Calculated properties

1. SiHCl insertion into Cl₂HSi-Cl: MP2 (PySCF) dissociation energy of the complex back to reactants 19.60 kJ mol⁻¹
2. pathway for SiHCl insertion into the H₃Ge-OH bond: CCSD(T) at the basis limit dissociation energy of the complex back to reactants 77.27 kJ mol⁻¹, ΔE‡ for insertion -46.21 kJ mol⁻¹, energy change of the reaction -282.41 kJ mol⁻¹
3. the insertion of SiH(SiH3) into H3Si-OSiH3: CCSD(T) at the basis limit dissociation energy of the complex back to reactants 57.52 kJ mol⁻¹, ΔE‡ for insertion -29.86 kJ mol⁻¹, energy change of the reaction -214.72 kJ mol⁻¹
4. the insertion of AlH into H3Si-NHSiH3: CCSD(T) at the basis limit dissociation energy of the complex back to reactants 41.79 kJ mol⁻¹, ΔE‡ for insertion 38.13 kJ mol⁻¹, energy change of the reaction -168.43 kJ mol⁻¹
5. Al(OH) insertion into H₃Si-F: MP2 (Psi4, basis: jun-cc-pV(Q+d)Z) dissociation energy of the complex back to reactants 8.41 kJ mol⁻¹
6. pathway for AlH insertion into the H₃Ge-OH bond: ωB97M-V (PySCF) dissociation energy of the complex back to reactants 57.22 kJ mol⁻¹
7. pathway for AlCl insertion into the ClH₂Si-OH bond: CCSD(T) at the basis limit dissociation energy of the complex back to reactants 28.16 kJ mol⁻¹, ΔE‡ for insertion 54.31 kJ mol⁻¹, energy change of the reaction -95.67 kJ mol⁻¹
8. AlCl insertion into H₃SiH₂Si-Cl: r²SCAN (PySCF) dissociation energy of the complex back to reactants 9.63 kJ mol⁻¹
9. pathway for GaH insertion into the H₃Si-OH bond: CCSD(T) (PySCF, basis: cc-pV(T+d)Z) dissociation energy of the complex back to reactants 18.50 kJ mol⁻¹
10. pathway for AlH insertion into the H₃CH₂Si-NHSiH₃ bond: CCSD(T) (Psi4, basis: cc-pV(T+d)Z) dissociation energy of the complex back to reactants 37.45 kJ mol⁻¹
11. the insertion of SiHF into H3Si-OH: ωB97M-V (Psi4) dissociation energy of the complex back to reactants 52.52 kJ mol⁻¹
12. Al(SiH₃) insertion into H₃Si-Cl: CCSD(T) at the basis limit dissociation energy of the complex back to reactants 15.49 kJ mol⁻¹, ΔE‡ for insertion 23.68 kJ mol⁻¹, energy change of the reaction -196.93 kJ mol⁻¹
13. SiH(NH₂) insertion into H₃Si-I: CCSD(T) at the basis limit dissociation energy of the complex back to reactants 10.63 kJ mol⁻¹, ΔE‡ for insertion 20.66 kJ mol⁻¹, energy change of the reaction -166.75 kJ mol⁻¹